PET-OMat-S+D3(BJ) (machine-learned potential) gives Mg2Pb2SnS5 [R3m] a lowest Γ-point phonon frequency excluding acoustic modes (imaginary reported as negative) of 38.29 1/cm. r²SCAN gives cubic ZnMg3Te4 [P-43m, no. 215] ((111) biaxial strain, ε = +4.5%) a lowest Γ-point phonon frequency excluding acoustic modes (imaginary reported as negative) of 62.21 1/cm, an average ε∞ of 5.621 and an isotropically averaged refractive index n(λ → ∞) of 2.371. GGA-PBEsol predicts that monoclinic Lu2SiO5 [C2/c, no. 15] has a lowest Γ-point phonon frequency excluding acoustic modes (imaginary reported as negative) of 80.39 1/cm. r²SCAN gives hexagonal InAl2P3 [P6_322, no. 182] ((10-10) biaxial strain, ε = -1.2%) a lowest Γ-point phonon frequency excluding acoustic modes (imaginary reported as negative) of -42.92 1/cm. HSE gives SrHgSn [P63mc] (+2% uniaxial strain along [0001]) a lowest Γ-point phonon frequency excluding acoustic modes (imaginary reported as negative) of 43.68 1/cm. PET-MAD-S 1.6 (machine-learned potential) predicts that tetragonal IrLaAs [I4_1md, no. 109] ((100) biaxial strain, ε = -2%) has a lowest Γ-point phonon frequency excluding acoustic modes (imaginary reported as negative) of 24.64 1/cm. LDA predicts that hexagonal Rh3Sc [P6_3/mmc, no. 194] has a lowest Γ-point phonon frequency excluding acoustic modes (imaginary reported as negative) of 106.2 1/cm. GGA-PBEsol predicts that tetragonal PtRh2Nb3 [P4/mmm, no. 123] has a lowest Γ-point phonon frequency excluding acoustic modes (imaginary reported as negative) of 80.40 1/cm, a phonon contribution to the basal-plane electrical resistivity at 300 K of 16.83 μΩ-cm, a c-axis ρe-ph at 300 K of 19.88 μΩ-cm, an electron-phonon coupling strength λ of 0.728 and an electron mean free path at 300 K of 4.726 nm. PET-OMat-S (machine-learned potential) gives cubic RuIr3 [Pm-3m, no. 221] a lowest Γ-point phonon frequency excluding acoustic modes (imaginary reported as negative) of 127.0 1/cm. GGA-PBEsol predicts that SrLaSi2 [Pmc21] has a lowest Γ-point phonon frequency excluding acoustic modes (imaginary reported as negative) of 84.45 1/cm, an electron-phonon coupling strength λ of 0.464 and an electron mean free path at 300 K of 2.421 nm. GGA-PBEsol gives tetragonal Al2CuSe4 [I-42m, no. 121] a lowest Γ-point phonon frequency excluding acoustic modes (imaginary reported as negative) of 79.32 1/cm, a phonon contribution to the basal-plane electrical resistivity at 300 K of 35.09 μΩ-cm, a c-axis ρe-ph at 300 K of 129.0 μΩ-cm, an electron-phonon coupling strength λ of 0.259 and an electron mean free path at 300 K of 5.245 nm. PET-MAD-S 1.6 (machine-learned potential) predicts that tetragonal Sr5SSe4 [I4/mmm, no. 139] (external pressure of 1 GPa) has a lowest Γ-point phonon frequency excluding acoustic modes (imaginary reported as negative) of 44.78 1/cm.